Computed values

Formula & Space group & Theory & Result \\
\hline
ordered Hf0.5Zr0.5O2 & I4_1md, tetragonal & r2SCAN shifted to the HSE06 gap & refractive index extrapolated to infinite wavelength 2.04; electronic dielectric constant 4.16; refractive index at 589 nm 2.08; optical birefringence (λ → ∞) 0.108; birefringence value (Δn) at λ = 589 nm 0.112; reciprocal dispersive power 39 \\
ordered RhGe0.5Si0.5 & Pmn2_1, orthorhombic & DFT (r2SCAN) & mean atoms-in-molecules (AIM) basin volume for Rh 16.5 Å^3; mean atoms-in-molecules (AIM) basin volume for Ge 13.2 Å^3; mean atoms-in-molecules (AIM) basin volume for Si 11.1 Å^3 \\
HfMo2Fe9 & R-3m, rhombohedral & DFT (r2SCAN) & elastic tensor component C11 329 GPa; elastic tensor component C12 121 GPa; elastic tensor component C13 107 GPa; elastic tensor component C33 327 GPa; elastic tensor component C44 87.1 GPa; elastic tensor component C14 6.0 GPa \\
CaNiPdP2 & I-4m2, tetragonal & DFT (r2SCAN) & density of states at the Fermi energy 0.41 per eV per atom \\
AcAgMgTe3 & P2_1/m, monoclinic & r2SCAN+rVV10 & mean atoms-in-molecules (AIM) basin volume for Ag 20.3 Å^3; mean atoms-in-molecules (AIM) basin volume for Mg 6.9 Å^3; mean atoms-in-molecules (AIM) basin volume for Ac 26.7 Å^3; mean atoms-in-molecules (AIM) basin volume for Te 42.1 Å^3 \\
AcGaSe3 & C2/m & r2SCAN+rVV10 shifted to the HSE06 gap & refractive index extrapolated to infinite wavelength 2.61; electronic dielectric constant 6.80; refractive index at 589 nm 2.81; optical birefringence (λ → ∞) 0.128; birefringence value (Δn) at λ = 589 nm 0.162; direct absorption edge (α = 1 μm⁻¹) 2.66 eV \\
RbTlSbF5 & Cmcm, orthorhombic & DFT (r2SCAN) & formation energy relative to the convex hull 20 meV/atom; cohesive energy of the solid 3.75 eV/atom; ρ 5.63 g cm⁻³; E_form (SOC) -2.498 eV/atom \\
TiRuPtZn & F-43m, cubic & DFT (r2SCAN) & lightness (L*) 76; a* value 4; b* value -6; chroma in the CIE L*a*b* colour space 7 \\
Zr2WAl3 & R-3m, rhombohedral & DFT (r2SCAN) & elastic tensor component C11 257 GPa; elastic tensor component C12 80.2 GPa; elastic tensor component C13 90.1 GPa; elastic tensor component C33 278 GPa; elastic tensor component C44 107 GPa; elastic tensor component C14 11.5 GPa \\
RhPd7Pt4 & P-3m1 & DFT (r2SCAN) & density of states at the Fermi energy including spin-orbit interaction 1.61 per eV per atom \\
Hf3TaB4 & Pm & DFT (r2SCAN) & density of states at the Fermi energy 0.34 per eV per atom \\
Ca2Ru2Zn & Immm & DFT (r2SCAN) & average net Bader charge per Ca atom 1.31 e; average net Bader charge per Ru atom -1.18 e; average net Bader charge per Zn atom -0.27 e \\
Mn2SnS6 & C2/m, monoclinic & r2SCAN+rVV10 & mean Mn spin magnetic moment including the spin polarization it induces 3 Bohr magnetons \\
MgRh6Ir & Fm-3m, cubic & DFT (r2SCAN) & Mg–Rh nearest-neighbor distance 2.70 Å; Rh–Ir nearest-neighbor distance 2.70 Å \\
CsGeClF2 & P2_1/m, monoclinic & r2SCAN+rVV10 & electron occupation of the 3p subshell per chlorine atom 5.5; centre of gravity of the occupied Cl 3p states with respect to the top of the valence band -2.26 eV; electron occupation of the 2p subshell per fluorine atom 5.6; centre of gravity of the occupied F 2p states with respect to the top of the valence band -4.13 eV \\
LiTlI4 & I-4, tetragonal & r2SCAN+rVV10 & mean atoms-in-molecules (AIM) basin volume for Li 4.0 Å^3; mean atoms-in-molecules (AIM) basin volume for Tl 27.2 Å^3; mean atoms-in-molecules (AIM) basin volume for I 51.9 Å^3 \\